{"formula": "Se-doped SnO2 (P42/mnm, 4.17% of Sn sites substituted, 1.1×10²¹ cm⁻³)", "case": "regularly spaced neutral dopants, constrained to the pristine r2SCAN cell, no SO coupling", "xc": "r²SCAN", "remark": "not checked against measurements", "mean energy of the Se p level in the conduction band (above the valence band edge) [eV]": 4.58, "bottom of the Se p level in the conduction band (above the valence band edge) [eV]": 4.30, "top of the Se p level in the conduction band (above the valence band edge) [eV]": 5.13, "filling of the Se p level in the conduction band [%]": 0.0, "share on Se of the Se p level in the conduction band [%]": 34}
{"formula": "scission of the Hf–O linkage in Hf(OH)3–OZr(OH)3 (cluster representing doped or mixed HfO2) by H2O2 in water, with no O–O cleavage of the etchant", "case": "pathway with the entering group first bound to the metal, at 1 M etchant with 3 more explicit waters", "xc": "ωB97M-V/C-PCM//B3LYP-D4", "remark": "this method missed its lab check; the metal has fewer neighbors than in many solids, so may react far more easily than its film; the metal may hold too few waters; ωB97M-V's barriers on metals are below measured ones; forms with a further bridge, which can be much lower, were left out", "log10 of the Eyring rate per bond in s⁻¹ (25 °C, 1 mol/L of etchant)": 1.3}
{"formula": "amorphous In-Ga-O with In:Ga = 1:1", "case": "In atom (bonded to 5 O; 3.51 Å from the defect) at an O vacancy (charge +2; the missing O was bonded to 1 In and 3 Ga; nearest metals Ga at 2.2 Å, Ga at 2.3 Å, Ga at 2.3 Å, In at 2.7 Å and Ga at 3.0 Å)", "xc": "r²SCAN", "remark": "not checked against measurements; a learned potential made the glass; without the cell's charged background, about 0.2 eV higher per unit of positive charge; with the core hole its sign may differ", "initial-state In 1s binding-energy shift (relative to its element's mean in the defect-free film) [eV]": 0.57, "initial-state In 1s binding-energy shift (relative to the same atom without the defect) [eV]": 0.31}
{"formula": "monoclinic ZrO2", "sg": "P21/c, no. 14", "case": "Ti_Zr defect, spin magnetic moments of 0 and 1 μB in charge states 0 and -1, respectively", "xc": "HISS", "remark": "such barriers missed their lab check, and real ones can be far lower", "classical capture barrier from the configuration-coordinate curves (electron capture at charge 0) [eV]": 0.23, "Marcus capture barrier (electron capture at charge 0) [eV]": 0.25}
{"formula": "amorphous In-Zn-O with In:Zn = 1:3", "case": "O atom (bonded to 1 In and 3 Zn; 3.05 Å from the defect) at an O vacancy holding two H (charge +2; as one H on metal and a hydroxyl; the missing O was bonded to 4 Zn; nearest metals Zn at 1.9 Å, Zn at 1.9 Å, Zn at 2.1 Å, Zn at 3.2 Å and Zn at 3.4 Å)", "xc": "r²SCAN", "remark": "such values missed their lab check; a learned potential made the glass", "quadrupole coupling C_Q of ¹⁷O [MHz]": 2.53, "field-gradient asymmetry η": 0.71}
{"formula": "the reactant complex of the gas-phase ligand exchange Ir(cod)Cp + AlH3 → IrH(cod) + AlH2Cp", "case": "singlet; cod: 1,5-cyclooctadiene", "xc": "PBE0-D3(BJ)//ωB97X-D3(BJ)", "remark": "not checked against measurements", "enthalpy at 298 K relative to the separated reactants [kJ/mol]": -67.0}
{"formula": "hydroxylated (0001) surface of α-quartz SiO2 with 9.7 geminal Si-OH groups per nm²", "case": "etch step (*O)SiF3 + H(g) → *O• + SiHF3(g) (H• breaking the last Si-O back bond, from the Si side; once the site has reacted with 1 HF), lateral cell size: 1.44 nm²", "xc": "transition-state theory on r²SCAN+rVV10", "remark": "this method missed its lab check on barriers; a lower path may exist; semilocal DFT tends to lower or remove radicals' barriers; the products lie above the transition state", "log10 of the rate of crossing the barrier in s⁻¹ (from the gas at 1 Torr, per free site, 25 °C)": -25.9, "log10 of the rate of crossing the barrier in s⁻¹ (from the gas at 1 Torr, per free site, 250 °C)": -12.6, "log10 of the rate of crossing the barrier in s⁻¹ (from the gas at 1 Torr, per free site, 600 °C)": -5.6}
{"formula": "diffusion of the pair of substitutional Cu and a vacancy on Ru sites along the Σ7 (321)[-111] symmetric tilt grain boundary in CsCl-type RuAl", "xc": "r²SCAN", "remark": "not checked against measurements", "migration barrier (along [-111]) [eV]": 2.98, "migration barrier (along [1-45]) [eV]": 2.98, "migration barrier in the easiest direction minus the bulk's [eV]": 0.71, "migration barrier in the easiest direction minus the bulk's, plus the segregation energy [eV]": -0.72}
{"formula": "ordered PbZr0.5Ti0.5O3", "sg": "R3m, no. 160", "case": "Se_O defect, 9b site, 1 Ti and 1 Zr neighbors at an average distance of 2.05 Å", "xc": "r²SCAN", "distance from the Se atom to its nearest neighbour, O (charge +6) [Å]": 1.74, "displacement of the Se atom from the lattice site (charge +6) [Å]": 2.06, "distance from the Se atom to its nearest neighbour, Ti (charge 0) [Å]": 2.37, "displacement of the Se atom from the lattice site (charge 0) [Å]": 0.30}
{"formula": "the gas-phase protolysis Mo(NH2)Cl4 + NH3 → Mo(NH2)2Cl3 + HCl", "xc": "CCSD(T)//ωB97X-D3(BJ)", "remark": "the same calculation in ωB97M-V missed its lab check on activation energies; its basis overbinds saddles with such heavy atoms, so the barrier is probably too low", "activation enthalpy at 298 K (from separated reactants, doublet path) [kJ/mol]": 25.6}
{"formula": "fluorinated wurtzite ZnO(10-10), with 11.9 F per nm²", "case": "C atom (bonded to 3 H and O) of intact adsorbed MeOH, coverage 0.75 per nm²", "xc": "r²SCAN ΔSCF on r²SCAN+rVV10 geometries", "remark": "its lab check passed, but had no case like this; the surface is metastable, as it has a lower form", "core-level C 1s binding energy (from the vacuum level of the adsorbate-free surface, calibrated to one measured line) [eV]": 292.52}
{"formula": "bare In0.5Ga0.5As(110)", "case": "O atom (bonded to O, and to Ga of the surface) of intact adsorbed O3, coverage 0.69 per nm²", "xc": "r²SCAN ΔSCF on r²SCAN+rVV10 geometries", "remark": "not checked against measurements; the alloy is an ordered stand-in; at best metastable, as a reacted form is lower; less sure, as electrons probably drifted into a level that the hole pulls down", "core-level O 1s binding-energy shift (relative to O bonded to O in gaseous O3) [eV]": -6.08, "final-state (screening) part of the O 1s shift (relative to O bonded to O in gaseous O3) [eV]": -3.48}